Simulation summary

Calculations on orthorhombic NbV<sub>3</sub>Mo<sub>2</sub>Si<sub>2</sub> [Pmm2, no. 25] (+1.5% uniaxial deformation along [010], cell otherwise fixed) with r2SCAN+SOC yield a density of states within about 0.2 eV of the Fermi level of 0.611 states/eV per atom. With r2SCAN meta-GGA, we obtain for tetragonal FePt<sub>2</sub>Ni [I4/mmm, no. 139] a volume of 13.5 Å³ per atom. Calculations on Sn3As4 [P-43m] (at 1 GPa) with r2SCAN meta-GGA yield a volume of 27.5 Å³ per atom. Calculations on orthorhombic Hf<sub>2</sub>TaSi<sub>2</sub>Ge [Cmmm, no. 65] with HLE17 yield a density of states within about 0.2 eV of the Fermi level of 0.490 states/eV per atom. With r2SCAN meta-GGA, we obtain for orthorhombic Mg<sub>3</sub>Pt<sub>3</sub>Ga<sub>2</sub> [Immm, no. 71] a formation energy of -0.71 eV per atom. Calculations on orthorhombic ScGa<sub>2</sub>AlN<sub>4</sub> [Pmm2, no. 25] with WC yield an electron effective mass of 0.28 electron masses. Calculations on monoclinic SnS<sub>2</sub>O<sub>8</sub> [C2/m, no. 12] with r2SCAN+rVV10 yield a median energy of the optical transitions of 11.85 eV. Calculations on CrSi2-type TaGe<sub>2</sub> with r2SCAN+rVV10 yield a formation energy of -0.24 eV per atom.